{"compound": "amorphous In-Ga oxide (In:Ga = 2:1)", "system": "In atom (bonded to 6 O; 2.71 Å from the defect) at interstitial H (charge -1; as a hydroxyl; nearest metals In at 2.5 Å, In at 2.7 Å, In at 2.7 Å, In at 2.7 Å and In at 2.8 Å)", "method": "DFT (r2SCAN)", "remark": "not checked against measurements; a learned potential made the glass; metals trap two of the electrons, and in HSE06 such forms are almost never as stable as charge +1; includes a lasting rearrangement of the glass; without the cell's charged background, about 0.2 eV higher per unit of positive charge; with the core hole its sign may differ", "In 1s binding energy shift without final-state effects, relative to the In average in the defect-free film [eV]": -0.03, "In 1s BE shift (initial state only, same atom, defective minus pristine) [eV]": -0.07}
{"compound": "α-Al2O3", "space_group": "R-3c", "system": "Pt on Al's site, net spin 1 μB at charge 0 and 2 μB at charge -1", "method": "DD-r2SCAN", "remark": "such barriers missed their lab check, and real ones can be far lower", "classical electron capture barrier at charge 0 from the configuration coordinate diagram [eV]": 1.04, "ΔEb for e⁻ capture (Marcus), initial charge state 0 [eV]": 1.11, "non-radiative hole-capture barrier by Marcus theory, starting from charge state -1 [eV]": 1.96}
{"compound": "clean a-InGaZnO4", "system": "band of the Al-O stretch of O bonded to Al and two Zn (one mode per cell) at the reacting site after the step AlMe2* → AlMe* + Me* (earlier: AlMe3 monomer dissociates at its bond to Me), 1.2 nm² per periodic cell", "method": "rev-vdW-DF2", "remark": "such values missed their lab check in r2SCAN+rVV10; one small patch, and a learned potential made the glass; the product may have lower forms", "harmonic wavenumber [cm⁻¹]": 808}
{"compound": "regular Ge-Si bond adjacent to the SiO2/Ge(001) interface", "system": "0.2 Å deep in the a-SiO2 layer measured from interface 2, bonded to 2 Ge, 1 O and 1 Si", "method": "hybrid DFT (HSE06)", "remark": "one site in one model; one charge is only metastable; includes a wider rearrangement of the stack; the defect moves or rebonds away from this site; a lower state of another sort isn't counted; not converged with the cell's size; this method missed its lab check; includes rebonding", "ΔQ (+2/0) [amu^½ Å]": 21.9}
{"compound": "a single Mn adatom on Rh(111) under 3% of biaxial tension", "method": "DFT-PBEsol", "nearest-neighbor Rh distance at the lowest-energy site [Å]": 2.43, "Δz from the clean surface's topmost atom, at the most stable binding site [Å]": 1.76, "Bader partial charge at the energetically preferred site [e]": 0.61, "magnitude of the Hirshfeld atomic spin population N↑ − N↓ of the adatom at the minimum-energy site [μB]": 4.10, "energy of the hcp hollow relative to the fcc hollow [eV]": -0.099}
{"compound": "the aqueous conversion of [Hf(H2P2O7)(OH)2(H2O)4] (pentagonal bipyramidal, singlet, ligand bound by 1 phosphoryl O, protonated at phosphoryl O ×2) to [Hf(HP2O7)(OH)(H2O)3] (pentagonal bipyramidal, singlet, ligand bound by 3 phosphoryl O, protonated at phosphoryl O)", "system": "balanced by liquid water; ligand, in any protonation state: pyrophosphate", "method": "ωB97M-V/SMD//B3LYP-D4 with 12 explicit outer waters and a learned potential's vibrations", "remark": "not checked against measurements; unsure by about 10 kJ/mol", "standard Gibbs free energy change at 25 °C [kJ mol⁻¹]": 12.0}
{"compound": "rock salt AlN with Be on 25% of the cation sites and Zr on 25% of the cation sites", "system": "stress-free, one quasi-random Al24Be12Zr12N48 cell", "method": "HSE06 on r2SCAN+rVV10 geometries", "remark": "this method missed its lab check", "calculated energy gap (counting any defect levels) [eV]": 2.76}
{"compound": "otherwise H-covered Ge(110)", "system": "reaction F* + H* → HF(g) (recombinative desorption) at two top atoms that face each other across a trough (Ge-F and Sn-H), 1.36 nm² cell", "method": "transition-state theory on RPBE//r2SCAN+rVV10", "remark": "r2SCAN+rVV10 missed its lab check on barriers; the products lie above the transition state", "log10 of the rate coefficient for crossing the barrier, in s⁻¹, at 300 °C": 4.3, "log10 of the rate coefficient for crossing the barrier, in s⁻¹, at 400 °C": 5.6, "log10 of the rate coefficient for crossing the barrier, in s⁻¹, at 500 °C": 6.5}